compound & case & functional & remark & result \\
\hline
gas-phase reaction Zn(C$_{2}$H$_{5}$)$_{2}$ + N$_{2}$H$_{4}$ → Zn(NH$_{2}$NH)(C$_{2}$H$_{5}$) + C$_{2}$H$_{6}$ & - & ωB97M-V//ωB97X-D3(BJ) & - & Eckart tunneling coefficient of the highest-lying transition state at 100 °C 7.5; Eckart tunneling coefficient of the highest-lying transition state at 200 °C 3; Eckart tunneling coefficient of the highest-lying transition state at 300 °C 2; Eckart tunneling coefficient of the highest-lying transition state at 400 °C 1.6 \\
C$_{6}$H$_{6}$-covered Si-terminated C49-TiSi$_{2}$(021) surface (cell axes a < c < b) & 1.36 nm² surface supercell & rev-vdW-DF2 & - & φ (coverage 2.9 nm⁻²) 4.58 eV; adsorbate Bader charge, averaged over the adlayer, at 2.9 adsorbates/nm² -0.02 e \\
non-crystalline InGaZnO$_{4}$ & Zn atom (bonded to 5 O; to 4 O without the defect; 2.65 Å from the defect) at interstitial H (charge -1; as a hydroxyl; nearest metals Ga at 2.6 Å, Zn at 2.6 Å, Zn at 2.7 Å, In at 3.0 Å and Ga at 3.2 Å) & r2SCAN & such values missed their lab check; a learned potential made the glass; it may ionize in a larger cell; metals trap two of the electrons, and in HSE06 such forms are almost never as stable as charge +1; includes a lasting rearrangement of the glass & electric quadrupole interaction constant C_Q(⁶⁷Zn) 28.8 MHz; asymmetry parameter η of the electric field gradient tensor 0.41 \\
bare W(110) slab & reaction [C2H3O2]* + AlMe2(OiPr) → Me* + [C2H3O2]AlMe(OiPr)* (AlMe2(OiPr) = isopropoxodimethylaluminium) at a full inhibitor layer of acetic acid (bound by AcOH → C2H3O2* + ½ H2; 7.4 per nm²), cell footprint 1.48 nm², gas pressure set to 10 Pa & transition-state theory on optB88-vdW//r2SCAN+rVV10 & not checked against measurements; a higher saddle may lie on the way; from a constrained structure, not a true saddle; with estimated vibrations & Arrhenius activation energy of the reaction from the adsorbed state at 250 °C 2.09 eV; log10 k$_{fwd}$ (k$_{fwd}$ in s⁻¹, adsorbed reactant) at 250 °C -7.0; base-10 logarithm of the reverse rate coefficient in s⁻¹ at 250 °C 10.9; log₁₀ of the forward reaction rate per surface site (s⁻¹) at 250 °C, back reaction ignored -8.2 \\
the gas-phase reaction cyclo[C(CH2CH3)(SiI3)CHCHCHCH] → cyclo[C(CHCH3)CHCHCHCH] + SiHI3 & - & transition-state theory on CCSD(T)//PBE0-D3(BJ) with Lindemann falloff & the same calculation in ωB97M-V missed its lab check on main-group rates & lg(k/s⁻¹) at 300 °C in 100 Pa of N$_{2}$ -13.6 \\
cyclo-SiSiSi adsorbed on Ru(0001) & - & rev-vdW-DF2 & an adsorbate's atoms are at most weakly bonded to each other & shortest Si–Ru bond length between adsorbate and surface 2.43 angstrom; d_Si–Si of the adsorbed species 2.67 angstrom \\
hydrogen interstitial defect in amorphous In-Ga-Zn oxide of metal composition In:Ga:Zn = 3:1:2 & average over sites & r2SCAN & a learned potential made the glass; probably too shallow; leaves out levels buried in the valence band, so may be too shallow & occupied Kohn–Sham level of H with respect to the conduction-band bottom at charge -1 -0.93 eV \\
bare (001) surface of monoclinic HfO$_{2}$ & surface Hf atom (bonded to 5 O, and to 2 Cl of the adsorbate; 0.7 Å below the adsorbate-free surface's top heavy atom) beside reacted TiCl4 (split into Cl3Ti (on Hf and O) and Cl (on Hf)), areal coverage of 0.95 per square nanometer & HSE06 ΔSCF on r2SCAN+rVV10 geometries & its lab check passed, but had no case like this; the surface is metastable, as it has a lower form; its calibration, in a metal, may not carry over; other products may be lower; less sure for a transition metal in a compound & Hf 4f7/2 binding energy (referenced to the vacuum level of the adsorbate-free surface, calibrated to one measured line) 22.20 eV \\